Ni₂FeMn (R3m, No. 160) by MEAM (force field) (remark: without LO-TO splitting) => maximum zone-center phonon frequency (no LO-TO splitting) 278 cm-1
Zr₇HfTi (P6̄m2, No. 187) by PBEsol+DMFT => highest long-lived on-site d-electron moment in the paramagnetic (PM) phase 0.243 μ_B, maximum instantaneous local moment of a d shell 1.626 μ_B, ratio of the quasiparticle effective mass to the band mass 1.063
Mn₂YB₂ (I4/mmm, No. 139) by GGA-PBEsol => V/N 12 Å3/atom
CaScMg4Cu4 (P-1) by GGA-PBEsol (remark: doubtful: the cell and its end members may not have kept one structure) => mixing energy relative to CaMg₂Cu₂ and ScMg₂Cu₂ in the C2/m structure 36.55 meV per atom
PdAg2 (Pnma), (001) surface, 18.1 Å film by HISS (remark: doubtful: it includes the strain energy of another functional's geometry) => surface energy σ 1.0 J m⁻²
Ag2ZnF5 (Cmcm), (001) surface, 15.9 Å film by r2SCAN+D3(BJ) => surface energy σ 0.4 J m⁻²
In₃PtSc₄ (P4/mmm, No. 123), (110) surface plane, 4.6 Å film by AM05 => electron work function 3.1 eV
ordered In₀.₂₅Al₀.₇₅Sb₀.₅As₀.₅ (P1, No. 1) by r²SCAN => electron effective mass 0.12 m_e
PdSr₃Ba (I4mm, No. 107), Baᵢ× defect, 25-atom cell, from the pure elements by GGA-PBEsol => formation energy 1.4 eV
Cd3Hg3S4Te2 (P3m1), neutral S vacancy (site 1 of 4), 48-atom cell, from the pure elements by GGA-PBEsol (remark: doubtful: it includes the strain energy of another functional's geometry) => formation energy 3.3 eV
AgPd₃Ca₄ (Pmm2, No. 25) by GGA-PBEsol => V/N 23 Å3/atom
K2NiF4-type Ca₂SiO₄, Ru_Ca defect, 1 in 10 by r²SCAN => calculated largest Eg near the Fermi energy 1.292 eV, calculated electronic gap between occupied and empty levels 1.292 eV